First-principles data

Ga1 O2 V1 (space group R-3m) by r2SCAN meta-GGA → formation energy from the elements -1.90 eV atom⁻¹